Compound & Space group & Functional & Hole mass (harmonic mean over directions) [m_e] \\
\hline
Sn$_{4}$S$_{5}$Se$_{3}$ & #156 & rVV10 & 0.698 \\